Computed values

Calculations on intermetallic LaPd2Ag (R-3m) with r2SCAN meta-GGA yield a bare Drude plasma energy of 4.84 eV, a smallest principal value of unscreened ħω_p of 3.44 eV, an energy of the lowest-lying plasmon of 8.67 eV, an αs (opaque sample) of 45 %, a daylight transmission at 10 nm thickness of 35 % and an energy width ΔE of the hyperbolic window of 0.00 eV.